Simulation summary

PAsO₄ (Pnma), under biaxial strain of -3% in the (100) plane
functional: rev-vdW-DF2
calculated energy gap: 4.6 eV

NaSi₂N₃ (Cmc2₁), uniaxially strained by -0.8% along [010]
functional: DFT (PBEsol)
calculated energy gap: 4.3 eV